Computed values

Formula, Space group, Theory, Calculated energy band gap [eV]
Tl3OsCl7 (thallium osmium chloride), "Cm, No. 8", HSE, 1.27
BaSr3Sn4O12 (barium strontium tin oxide), "Pm, No. 6", HSE, 3.29
YMn2AlO2(BO3)2, "Pc, No. 7", HSE, 4.17
Sr4OI6, "P63mc, No. 186", HSE, 4.78